DFT results

DFT (PBEsol) predicts that VSnS2Se2 (P3m1) has a density of states within about 0.2 eV of the Fermi level of 0.378 states/eV per atom, a spin polarisation near the Fermi level of 75.58 % and a largest spin moment on one atom of 1.130 μB.